Calculated properties

When the (100) surface of BaFeRhAs2 in I-4m2 (4.0 Å film) is calculated with mTASK, the net magnetic moment μ is 0.60 μB per atom.